Simulation summary

formula & system & theory & remark & smallest bonded Ru–Ru distance [Å] & max. Ru-Ru bond distance [Å] & r(Ru_surf–N_ads) [Å] \\
\hline
bare (0001)-oriented ruthenium surface & surface Ru atom (bonded to 9 Ru, and to N of the adsorbate; 0.1 Å above the adsorbate-free surface's top heavy atom; one of 2 alike) beside the adsorbed product of the step Hf(NMe2)4 → Hf(NMe2)3* + NMe2*, adsorbed at an areal density of 0.99/nm² & r2SCAN+rVV10 & the product may have lower forms & 2.58 & 2.81 & 2.21 \\